Task: estimate the HSE06 hybrid DFT result for SrCa2TeSe2 in Cm, monoclinic.
Answer: ΔH_mix relative to SrCa2Te3 (P-3m1) and SrCa2Se3 (P-3m1) 24.09 meV/atom